{"compound": "nickel vanadium telluride (NiVTe5)", "space_group": "Cmcm, orthorhombic", "method": "r2SCAN+rVV10", "exfoliation energy normalised by in-plane area [meV Å⁻²]": 25.6, "E_exf [meV/atom]": 100, "density of states D(EF) of the free-standing layer [per eV per atom]": 0.28, "monolayer work function [eV]": 4.82, "layer thickness between outermost atomic planes [Å]": 4.34}
{"compound": "tungsten molybdenum sulfide (WMoS4)", "space_group": "Amm2, orthorhombic", "system": "Ni(W) defect, at the allowed chemical potentials that minimize its formation energy", "method": "r2SCAN+rVV10 with HSE06 band edges", "E_form at the VBM (q = +2) [eV]": 3.34, "E_form at the VBM (q = +1) [eV]": 2.92, "E_form at the VBM (q = 0) [eV]": 3.02, "E_form at the VBM (q = -1) [eV]": 3.59, "E_form at the VBM (q = -2) [eV]": 4.70, "E_form at the VBM (q = -3) [eV]": 6.30}
{"compound": "gallium aluminum nitride (Ga3AlN4)", "space_group": "Pm, monoclinic", "system": "self-trapped hole (STH)", "method": "r2SCAN", "remark": "no self-trapped carrier was found", "energy gain of the trapped state over the delocalized state [eV]": 0.00}
{"compound": "HfO2 (hafnium oxide)", "space_group": "Pca21, orthorhombic", "system": "Sc(Hf)–V(O) complex", "method": "HSE06", "μ_spin(q = +2) [Bohr magnetons]": 1, "μ_spin(q = +1) [Bohr magnetons]": 0, "μ_spin(q = 0) [Bohr magnetons]": 1, "μ_spin(q = -1) [Bohr magnetons]": 0, "μ_spin(q = -3) [Bohr magnetons]": 0}
{"compound": "filled skutterudite Fe4CeP12", "system": "V(Ce) defect, at the allowed chemical potentials that minimize its formation energy", "method": "r2SCAN with HSE06 band edges", "remark": "further charges may be stable", "E_form at the VBM (q = -4) [eV]": 3.36}
{"compound": "CaMgGe2O6", "space_group": "C2/c", "system": "Ge on Mg's site", "method": "r2SCAN with HSE06 band edges", "remark": "further charges may be stable", "trap level Et − Ev (+2/0) [eV]": 3.76, "trap depth Ec − Et (+2/0) [eV]": 1.41}
{"compound": "CaV0.25Al1.75O4", "space_group": "Pnma, orthorhombic", "system": "disordered solid solution", "method": "r2SCAN+U", "V/N [Å^3/atom]": 9.6}
{"compound": "Nb3Sb2Te5", "space_group": "I-43m, cubic", "system": "V(Te) defect, 8c lattice site at (0.34, 0.34, 0.34) in reduced coordinates", "method": "r2SCAN with HSE06 band edges", "no. of unpaired electrons for defect charge +2": 0.00, "no. of unpaired electrons for defect charge +1": 1, "no. of unpaired electrons for defect charge 0": 0.00, "no. of unpaired electrons for defect charge -1": 1, "no. of unpaired electrons for defect charge -2": 0.00, "no. of unpaired electrons for defect charge -3": 1}
{"compound": "ZrGe0.5Si0.5", "space_group": "Pnma, orthorhombic", "system": "disordered solid solution", "method": "r2SCAN", "formation enthalpy [eV atom⁻¹]": -0.92}
{"compound": "(1 0 0)-oriented PbFCl-type lanthanum fluorosulfide surface", "system": "LaSF-terminated, with LaSF beneath, from the bulk band edges", "method": "HSE06", "valence band maximum below the vacuum level [eV]": 6.09}
{"compound": "CaThBr6", "space_group": "Pmma", "method": "HSE06", "theoretical single-layer band gap [eV]": 3.30}
{"compound": "alpha-quartz SiO2", "space_group": "P3221", "system": "C on Si's site next to Hf on Si's site", "method": "r2SCAN", "remark": "C_Si–Hf_Si(-2) can rearrange into a lower defect; C_Si–Hf_Si(-2) has rearranged away from the named sites; the host may rearrange around C_Si–Hf_Si(-2); C_Si–Hf_Si can rearrange into a lower defect", "metastable trap level Et − Ev (-1/-2) [eV]": 5.78}
{"compound": "zirconium tin sulfide (ZrSnS3)", "space_group": "Pnma, orthorhombic", "system": "Al(Zr) defect, at the allowed chemical potentials that minimize its formation energy", "method": "r2SCAN+rVV10 with HSE06 band edges", "formation energy for EF in the middle of the band gap [eV]": 0.52}
{"compound": "grattarolaite (Fe3O3(PO4))", "space_group": "R3m", "system": "(11-20) surface, ending in half a plane of FeO over half a plane of FeO and O, from the bulk band edges", "method": "r2SCAN+U", "E_vac − E_CBM [eV]": 4.98}
{"compound": "double perovskite strontium yttrium tantalate", "system": "La(Sr) defect", "method": "r2SCAN with HSE06 band edges", "remark": "further charges may be stable", "ZPL energy for hole capture by the 0 charge state [eV]": 4.93, "lattice relaxation energy for hole capture by the 0 charge state [eV]": 0.95, "mean phonon energy Eph for capture of a hole by the 0 charge state [meV]": 70, "lower bound on the electron–phonon coupling strength (Huang–Rhys S) for hole capture at defect charge 0": 13.5, "classical barrier height Eb for nonradiative h⁺ capture at q = 0 [eV]": 4.20, "peak emission energy Eem for hole capture at charge 0 (if radiative) [eV]": 3.99}
{"compound": "InGeS3", "space_group": "P-31m", "system": "neutral S vacancy, S-rich", "method": "r2SCAN+rVV10", "formation energy E_f [eV]": 1.69}
{"compound": "CuHg2GaS4", "space_group": "I-4", "system": "Cu vacancy, in the growth that favours it most", "method": "r2SCAN with HSE06 band edges", "E_form at the VBM (q = +1) [eV]": 0.97, "E_form at the VBM (q = 0) [eV]": 0.77, "E_form at the VBM (q = -1) [eV]": 0.79}
{"compound": "Cs3YP2O8", "space_group": "P21, monoclinic", "system": "Zr(Y) defect, 2a position (0.16, 0.15, 0.66), optimal growth conditions for forming this defect", "method": "r2SCAN with HSE06 band edges", "E_form at the VBM (q = +1) [eV]": -3.73, "E_form at the VBM (q = 0) [eV]": 1.48, "E_form at the VBM (q = -1) [eV]": 7.66}
{"compound": "BeS (beryllium sulfide)", "space_group": "R3m, rhombohedral", "system": "Be(i) defect", "method": "HSE06", "remark": "further charges may be stable", "trap level Et − Ev (+2/+1) [eV]": 3.18, "trap depth Ec − Et (+2/+1) [eV]": 0.92, "trap level Et − Ev (+1/0) [eV]": 3.31, "trap depth Ec − Et (+1/0) [eV]": 0.79}
{"compound": "rubidium lithium lead oxide (Rb2Li14Pb3O14)", "space_group": "Immm, orthorhombic", "system": "V(Rb) defect", "method": "r2SCAN with HSE06 band edges", "remark": "further charges may be stable", "no. of unpaired electrons for defect charge 0": 1, "no. of unpaired electrons for defect charge -1": 0.00}
{"compound": "strontium magnesium sulfide (SrMg2S3)", "space_group": "P-3m1, trigonal", "system": "Sr(Mg) defect", "method": "r2SCAN with HSE06 band edges", "trap level Et − Ev (+1/0) [eV]": 0.17, "trap depth Ec − Et (+1/0) [eV]": 3.37}
{"compound": "Fe5Al8", "space_group": "I-43m", "system": "Al and Fe on each other's sites, charge: 0", "method": "r2SCAN", "formation energy of a close antisite pair [eV]": 0.39}
{"compound": "(1 1 0)-oriented E-phase Al18Cr2Mg3 surface", "system": "terminated by a half layer of MgCr, with 2 Al beneath", "method": "r2SCAN", "average surface stress (fxx + fyy)/2 (positive in tension) [N/m]": 2.0}
{"compound": "(1 0 0)-oriented gamma-CuTi-type AgZr surface", "system": "terminated by a half layer of AgZr, with AgZr beneath", "method": "r2SCAN", "work function [eV]": 3.34}